Computed values

[SCAN] Nb4AlGaC2 (P-6m2), 1 + 1 superlattice: theoretical band gap = 0.00 eV
[DFT-LDA] Y2Te2Se, 2D sheet, two layers, parallel, Te over Te: ionization energy = 5.88 eV
[PET-OMat-S+D3(BJ) (machine-learned potential)] ordered InSe0.5S0.5, 2D sheet, two layers, parallel, Se over S: adhesion energy between the two layers = 0.183 J m-2
[DFT (PBE)] Pb2Si2CGe3 (Pmm2): mean atomic volume = 24.0 Å³ per atom
[DFT (PBE)] Sc2GaN3 (Immm): mean atomic volume = 11.0 Å³ per atom
[DFT (PBEsol)] MgCdZn2O4 (P3m1), 3 + 3 superlattice: ρ = 5.348 g/cm³, mean nearest-neighbor separation = 1.993 Å, cell parameter a = 3.316 Å, c-axis lattice parameter = 32.42 Å, Cd–neighbour distance averaged over the 4 closest atoms = 2.164 Å, Mg–neighbour distance averaged over the 4 closest atoms = 1.987 Å
[DFT-LDA] molybdenum disulphide, 2D sheet, two layers, turned 180°, S over Mo: electron affinity = 4.49 eV
[rev-vdW-DF2] molybdenum ditelluride, 2D sheet, two layers, parallel, Te over Te: electron affinity = 4.01 eV